First-principles data

With DFT-r2SCAN, we obtain for AgMnI4 [C2] (remark: not the ground state) a density of states within about 0.4 eV of the Fermi level of 0.659 states/eV per atom and a largest spin moment on one atom of 4.061 μB.
With DFT-r2SCAN, we obtain for Ag3Au5Al6 [Amm2] (at 7.5 GPa) (remark: doubtful) a density of states within about 0.4 eV of the Fermi level of 0.173 states/eV per atom.
With DFT-r2SCAN, we obtain for GeLiPdSc [P-43m, No. 215] (-0.5% (111) biaxial strain) (remark: doubtful: the cells may differ in a second way, such as a distortion that only some of them made, so their differences needn't come from the stated change) a density of states within about 0.4 eV of the Fermi level of 0.438 states/eV per atom.
Calculations on BiHf4Pd4Sb3 [Fmm2, No. 42] with r2SCAN+D3(BJ) yield a density of states within about 0.4 eV of the Fermi level of 0.619 states/eV per atom.
Calculations on NpSn3 [Pm-3m, No. 221] (+4.5% biaxial strain parallel to (001), zero out-of-plane strain) with DFT-r2SCAN yield a density of states within about 0.4 eV of the Fermi level of 0.748 states/eV per atom, a largest spin moment on one atom of 4.035 μB, an energy relative to the unstrained cell of 38.08 meV/atom and a mean in-plane stress, positive in tension of 4.634 GPa. Experimentally, unstrained NpSn3 (Pm-3m) has an ordered moment of 0.28 μB (for Np).
Calculations on Cd5GaMn2 [Pbam, No. 55] with DFT-HSE06 yield a density of states within about 0.4 eV of the Fermi level of 0.378 states/eV per atom, a spin polarisation near the Fermi level of -20.39 % and a largest spin moment on one atom of 4.514 μB.
With LDA+SOC, we obtain for FeCo2Ni9 [P4/mmm] (at 4 GPa) a density of states within about 0.4 eV of the Fermi level of 1.330 states/eV per atom, a largest spin moment on one atom of 2.673 μB and a largest orbital moment on one atom, in size of 0.100 μB.
Calculations on MgAl2Nb6C3 [Cc] with DFT-HSE06 yield a density of states within about 0.4 eV of the Fermi level of 0.307 states/eV per atom.
Calculations on Nb10Pb7 [P-31m] with DFT (LDA) yield a density of states within about 0.4 eV of the Fermi level of 0.670 states/eV per atom.
With DFT-r2SCAN, we obtain for CoGe4Ni3Ti4 [I-42m, No. 121] (lattice parameters set to Zr4CoNi3Ge4 values) a density of states within about 0.4 eV of the Fermi level of 0.741 states/eV per atom.
Calculations on Sb3Ga3N5As [P3m1] (+1% biaxial strain in the (0001) plane, other dimensions held) with N12 yield a density of states within about 0.4 eV of the Fermi level of 0.239 states/eV per atom.
With optB88-vdW, we obtain for ordered Mo0.25W0.75Te2 [Cc, No. 9] a density of states within about 0.4 eV of the Fermi level of 0.269 states/eV per atom.
Calculations on AuMnPd4 [P-1, No. 2] with HSE03 yield a density of states within about 0.4 eV of the Fermi level of 0.490 states/eV per atom and a largest spin moment on one atom of 4.453 μB.
Calculations on Ge4IrNi4PdSi2 [I4mm, No. 107] with DFT-PBEsol yield a density of states within about 0.4 eV of the Fermi level of 0.481 states/eV per atom.
Calculations on AlNi3Pd3Ti5 [Imm2, No. 44] (at 12 GPa) with DFT-r2SCAN yield a density of states within about 0.4 eV of the Fermi level of 0.981 states/eV per atom.
Calculations on V2Ni3Zn [P4/mmm] with DFT-r2SCAN yield a density of states within about 0.4 eV of the Fermi level of 0.757 states/eV per atom.